Within evGW0@r²SCAN, orthorhombic GaScRbF<sub>7</sub> in Imma, #74 is found to have an onset of strong absorption (10 per μm) of 10.58 eV, a reflectance at 589 nm of 3.077 %, a refractive index at 589 nm of 1.425, an extinction coefficient at 589 nm of 0.000, a refractive index at 193 nm of 1.483 and an extinction coefficient at 193 nm of 0.000.